Simulation summary

Formula & Symmetry & Case & Method & Result \\
\hline
CaAg2SiSe4 & I222 & - & DFT-HSE06 & theoretical band-gap energy 1.01 eV \\
monoclinic TlBeBr3 & C2/m, monoclinic & (001) surface, film thickness 16.3 Å & DFT (LDA) & theoretical minimum direct band gap 3.647 eV \\